Computed values

Calculations on HgZn4SeS3Te (space group Pm) with PBEsol yield a mixing enthalpy with respect to R3m HgZn4Se4Te and R3m HgZn4S4Te of 7.088 meV per atom.
Calculations on monoclinic HgZn4Se2S2Te (space group Pm) with optB88-vdW (remark: doubtful: it includes the strain energy of another functional's geometry) yield a mixing enthalpy with respect to R3m HgZn4Se4Te and R3m HgZn4S4Te of 4.458 meV per atom.